First-principles data

Ir6Sn5B2 (P-62m) by r²SCAN => energy of formation -0.30 eV per atom
LuNiSn2 (Cmcm), no spin by r²SCAN => energy of formation -0.39 eV per atom
Ir4ZnAl3 (Pmmm) by r²SCAN => energy of formation -0.88 eV per atom
Ag3ZrTe4 (Pm) by r²SCAN => energy of formation -0.34 eV per atom
BaSI (C2/m) by r2SCAN+rVV10 => energy of formation -1.87 eV per atom
Pb2CdO2Cl2 (C2/m) by r2SCAN+rVV10 => energy of formation -1.43 eV per atom
NaNpO4 (Cmmm) by r²SCAN => energy of formation -2.54 eV per atom
palladium silicide (P-62m) by r²SCAN => energy of formation -0.68 eV per atom [experiment: formation enthalpy -240 kJ/mol (298 K)]
IrIn5 (I4/mcm) by r2SCAN+rVV10 => energy of formation -0.18 eV per atom
ZrNb2C3 (P-3m1) by r²SCAN => energy of formation -0.78 eV per atom
Ho5Ir2O12 (C2/m) by r²SCAN => energy of formation -2.92 eV per atom
dicobalt boride (I4/mcm) by r²SCAN => energy of formation -0.18 eV per atom
Ca2Al2O5 (Ima2) by r2SCAN+rVV10 => energy of formation -3.36 eV per atom [experiment: Ca2Al2O5 (phase not stated): formation enthalpy -704 kcal/mol (298 K)]
ruthenium monoboride (F-43m) by r²SCAN => energy of formation 0.47 eV per atom
PbLa2Br2 (R-3m) by r2SCAN+rVV10 => energy of formation -1.61 eV per atom
Mg2VO4 (I4_1/amd) by r2SCANh => energy of formation -2.87 eV per atom
TmMn6Sn6 (P6/mmm) by r²SCAN => energy of formation -0.18 eV per atom
rocksalt zirconium nitride by r²SCAN => energy of formation -1.94 eV per atom [experiment: formation enthalpy -87 kcal/mol, or -1.89 eV/atom (298 K)]
MnCo (P4/mmm) by PBEsol => energy of formation -0.07 eV per atom
YAlCO (R-3m) by r²SCAN => energy of formation -1.85 eV per atom
SrAs2S4 (P1) by r²SCAN => energy of formation -0.79 eV per atom
Ca4YSe5 (I4/mmm) by r²SCAN => energy of formation -2.25 eV per atom
Cd2SnGeP4 (I-4) by r2SCAN+rVV10 => energy of formation -0.16 eV per atom
MgIn2SnN4 (I-42m) by r²SCAN => energy of formation -0.28 eV per atom